Computed values

PBEsol gives hexagonal CdSe a modulus of rigidity (Hill average) of 14.81 GPa, a Hill-averaged Young's modulus of 40.60 GPa, an elastic stiffness constant C11 of 73.00 GPa, an elastic stiffness constant C12 of 44.56 GPa and an elastic stiffness constant C13 of 38.03 GPa. Experimentally, CdSe (P63mc) has a shear modulus of 15.3 GPa, a Young's modulus of 50 GPa, a C11 of 74.9 GPa (wurtzite, single crystal, 298 K, adiabatic), a C12 of 45.2 GPa (hexagonal, single crystal, constant electric field) and a C13 of 39.3 GPa (single crystal, 298 K).
MACE-MPA-0 (machine-learned potential) predicts that TaSiC2 (P63mc, hexagonal) has a modulus of rigidity (Hill average) of 49.43 GPa, a Hill-averaged Young's modulus of 134.9 GPa, an elastic stiffness constant C11 of 244.8 GPa, an elastic stiffness constant C12 of 108.1 GPa, an elastic stiffness constant C13 of 139.3 GPa and an elastic stiffness constant C33 of 225.2 GPa.
PBE gives Ge5Sn7 (P3m1, trigonal) (remark: doubtful) a modulus of rigidity (Hill average) of 24.82 GPa, a Hill-averaged Young's modulus of 62.38 GPa, an elastic stiffness constant C11 of 75.96 GPa, an elastic stiffness constant C12 of 29.78 GPa, a ν (Hill average) of 0.257 and a Vickers hardness predicted by an empirical model of 3.747 GPa.
revTPSS gives rocksalt ScN a modulus of rigidity (Hill average) of 165.6 GPa, a Hill-averaged Young's modulus of 392.3 GPa, an elastic stiffness constant C11 of 426.4 GPa, an elastic stiffness constant C12 of 97.97 GPa, an elastic stiffness constant C44 of 166.5 GPa and a ν (Hill average) of 0.185.
PET-OMat-S (machine-learned potential) predicts that Nb3VO8 (Cmmm) has a modulus of rigidity (Hill average) of 79.51 GPa, a Hill-averaged Young's modulus of 208.3 GPa, a ν (Hill average) of 0.310, a longitudinal wave velocity of the polycrystalline aggregate of 7.422 km/s, a transverse elastic wave velocity in the polycrystal of 3.895 km/s and a ΘD (elastic) of 565.1 K.
LDA gives CuTl5Se8 (P-42m, tetragonal) (remark: doubtful) a modulus of rigidity (Hill average) of 13.66 GPa, a Hill-averaged Young's modulus of 35.83 GPa, an elastic stiffness constant C11 of 40.06 GPa, an elastic stiffness constant C12 of 26.44 GPa, an elastic stiffness constant C13 of 26.55 GPa and an elastic stiffness constant C33 of 46.76 GPa.
GFN1-xTB (tight binding) gives SiGe (Imm2, orthorhombic) (constrained to the SiSn lattice) a modulus of rigidity (Hill average) of 23.09 GPa, a Hill-averaged Young's modulus of 60.22 GPa, a ν (Hill average) of 0.304, a longitudinal wave velocity of the polycrystalline aggregate of 5.303 km/s, a transverse elastic wave velocity in the polycrystal of 2.813 km/s and a ΘD (elastic) of 305.8 K.
PET-OMAD-S (machine-learned potential) predicts that MgCdHgTe3 (P3m1) has a modulus of rigidity (Hill average) of 9.75 GPa, a Hill-averaged Young's modulus of 26.91 GPa, an elastic stiffness constant C11 of 55.25 GPa, an elastic stiffness constant C12 of 31.10 GPa, an elastic stiffness constant C13 of 26.99 GPa and an elastic stiffness constant C33 of 56.63 GPa.
GFN1-xTB (tight binding) gives In2AlP2As (P3m1, trigonal) a modulus of rigidity (Hill average) of 21.68 GPa, a Hill-averaged Young's modulus of 58.30 GPa, an elastic stiffness constant C11 of 96.53 GPa, an elastic stiffness constant C12 of 47.83 GPa, an elastic stiffness constant C13 of 41.77 GPa and an elastic stiffness constant C33 of 107.2 GPa.
optB88-vdW gives GeBrI (P3m1) a modulus of rigidity (Hill average) of 9.97 GPa, a Hill-averaged Young's modulus of 25.49 GPa, an elastic stiffness constant C11 of 42.83 GPa, an elastic stiffness constant C12 of 12.78 GPa and an elastic stiffness constant C13 of 10.82 GPa.
PBE predicts that Ge2SSe (R-3m, rhombohedral) has a modulus of rigidity (Hill average) of 46.03 GPa, a Hill-averaged Young's modulus of 110.2 GPa, an elastic stiffness constant C11 of 118.2 GPa, an elastic stiffness constant C12 of 25.51 GPa, an elastic stiffness constant C13 of 38.63 GPa and an elastic stiffness constant C33 of 103.6 GPa.
PBE predicts that ScIn2GaO6 (R3, rhombohedral) has a modulus of rigidity (Hill average) of 69.28 GPa, a Hill-averaged Young's modulus of 182.0 GPa, an elastic stiffness constant C11 of 287.5 GPa, an elastic stiffness constant C12 of 139.4 GPa and an elastic stiffness constant C13 of 100.9 GPa.